Nb₄RuTa₄ (I4/mmm, tetragonal)
functional: r²SCAN
atomic volume: 17 Å^3/atom

HgLi₂Se₄Sn (I4̄2m, tetragonal)
functional: r2SCAN+rVV10
net spin moment: 0.0 μB per atom

MgPd2Sn2 (Pmmn)
functional: r²SCAN
atomic volume: 20 Å^3/atom

As₄SiTe₇ (P3̄m1, trigonal)
functional: r²SCAN
calculated smallest valence-to-conduction band separation at the same k-point: 0.22 eV
calculated E_gap with SO coupling: 0.19 eV

güggenite (Cu₂MgO₃)
functional: r2SCAN+U+rVV10
K0: 120 GPa

(011̄8) InSbTeZn surface (R3m, rhombohedral)
functional: r2SCAN+rVV10
surface energy: 0.5 J/m²

CuKNb₃O₉ (Pnc2, orthorhombic)
functional: r2SCAN+U
remark: the magnetic order is undecided
net spin moment: 0.0 μB per atom

calcium indate (Fd3̄m, cubic)
functional: HSE
calculated smallest valence-to-conduction band separation at the same k-point: 3.61 eV
experiment: CaIn2O4 (Pnma): band gap 3.2 eV (powder, approximate, RuO2-loaded photocatalyst)

GaSiO3 (P-31m)
functional: AFQMC on the volume (against r2SCAN)
auxiliary-field quantum Monte Carlo correction to the volume: 0.0 %

mu-Fe₇W₆
functional: r²SCAN
maximum atomic magnetic moment μ_max: 2.63 μB
saturation magnetization: 0.00 T
absolute spin polarisation at the Fermi level: 0.00 %
energy advantage of parallel spin alignment over the best alternative arrangement: -10 meV per magnetic atom

FeNdSi₃ (I4mm, tetragonal)
functional: the RPA on formation and cohesion (on r2SCAN's orbitals)
random-phase-approximation (RPA) formation energy: -0.49 eV atom⁻¹

LiLa2RuO6 (P21/c)
functional: r²SCAN
D_calc: 6.52 g/cm^3
energy relative to the most stable decomposition products: -50 meV per atom
atomization energy per atom: 5.98 eV atom⁻¹